Calculated properties

Task: estimate the r2SCAN result for trigonal CuEuTeO$_{6}$ (P-31c).
Answer: zz component of the Cu electric-field-gradient tensor in its principal axis system 0.066 ×10²¹ V/m², η$_{Q}$(Cu) 0.06, Cu quadrupolar coupling constant C$_{Q}$ (absolute value) 0.352 MHz, position of the highest-frequency peak in the copper NQR spectrum 0.176 MHz, zz component of the Te electric-field-gradient tensor in its principal axis system 2.16 ×10²¹ V/m² and η$_{Q}$(Te) 0.17

Q: What does r2SCAN give for cubic SnBi$_{12}$O$_{20}$ (I23)?
A: The zz component of the Bi electric-field-gradient tensor in its principal axis system is -63.2 ×10²¹ V/m², the η$_{Q}$(Bi) is 0.18, the Bi quadrupolar coupling constant C$_{Q}$ (absolute value) is 645 MHz, the position of the highest-frequency peak in the bismuth NQR spectrum is 107 MHz and the zz component of the Sn electric-field-gradient tensor in its principal axis system is 0.00 ×10²¹ V/m².

Task: estimate the r2SCAN result for orthorhombic InPd$_{3}$Hf$_{2}$ (Cmmm).
Answer: zz component of the Hf electric-field-gradient tensor in its principal axis system 4.81 ×10²¹ V/m², η$_{Q}$(Hf) 0.80, Hf quadrupolar coupling constant C$_{Q}$ (absolute value) 392 MHz, position of the highest-frequency peak in the hafnium NQR spectrum 78.4 MHz, zz component of the In electric-field-gradient tensor in its principal axis system 12.0 ×10²¹ V/m² and η$_{Q}$(In) 0.69

Task: estimate the r2SCAN+rVV10 result for rhombohedral In$_{2}$LaTlCl$_{6}$ (R3).
Answer: zz component of the Tl electric-field-gradient tensor in its principal axis system 2.99 ×10²¹ V/m², η$_{Q}$(Tl) 0.00, zz component of the La electric-field-gradient tensor in its principal axis system 5.81 ×10²¹ V/m², η$_{Q}$(La) 0.00, La quadrupolar coupling constant C$_{Q}$ (absolute value) 29.0 MHz and position of the highest-frequency peak in the lanthanum NQR spectrum 6.20 MHz

Task: estimate the r2SCAN result for CrZr2Se4 (C2/m).
Answer: zz component of the Cr electric-field-gradient tensor in its principal axis system -0.80 ×10²¹ V/m², η$_{Q}$(Cr) 0.87, Cr quadrupolar coupling constant C$_{Q}$ (absolute value) 2.90 MHz, position of the highest-frequency peak in the chromium NQR spectrum 1.62 MHz, zz component of the Zr electric-field-gradient tensor in its principal axis system -3.75 ×10²¹ V/m² and η$_{Q}$(Zr) 0.09

Task: estimate the r2SCAN+rVV10 result for tetragonal ordered Mg$_{0.5}$Cd$_{0.5}$Se (I-42d).
Answer: zz component of the Mg electric-field-gradient tensor in its principal axis system -0.117 ×10²¹ V/m², η$_{Q}$(Mg) 0.00, Mg quadrupolar coupling constant C$_{Q}$ (absolute value) 0.565 MHz, position of the highest-frequency peak in the magnesium NQR spectrum 0.169 MHz, zz component of the Cd electric-field-gradient tensor in its principal axis system 0.54 ×10²¹ V/m² and η$_{Q}$(Cd) 0.00

Q: What does r2SCAN give for monoclinic GaAg$_{2}$LiF$_{6}$ (P2$_{1}$/c)?
A: The zz component of the Li electric-field-gradient tensor in its principal axis system is 0.012 ×10²¹ V/m², the η$_{Q}$(Li) is 0.67, the Li quadrupolar coupling constant C$_{Q}$ (absolute value) is 0.011 MHz, the position of the highest-frequency peak in the lithium NQR spectrum is 0.006 MHz, the zz component of the Ag electric-field-gradient tensor in its principal axis system is -2.42 ×10²¹ V/m² and the η$_{Q}$(Ag) is 0.07.

Q: What does r2SCAN give for CuAuSb (P4/nmm)?
A: The zz component of the Sb electric-field-gradient tensor in its principal axis system is -9.45 ×10²¹ V/m², the η$_{Q}$(Sb) is 0.00, the Sb quadrupolar coupling constant C$_{Q}$ (absolute value) is 124 MHz and the position of the highest-frequency peak in the antimony NQR spectrum is 37.2 MHz.